According to SCAN, a free-standing 2D crystal of S2Se2SiSn (in-plane ε_xx = ε_yy = +2.4%) (remark: doubtful) has an electron affinity of 5.7 eV.
At the PBE level, CCrTaV (P-3m1, no. 164) shows a calculated bandgap energy of 0.0 eV.
At the PBEsol level, CCrNTi (Cm, no. 8) (biaxially strained by -1.2% in the (001) plane) shows a magnetic moment per atom of 0.0 Bohr magnetons per atom.
According to EAM (force field), CoFeNi (P2/m, no. 10) (-1.6% axial strain in the [001] direction) has a V/N of 11 Å³/atom.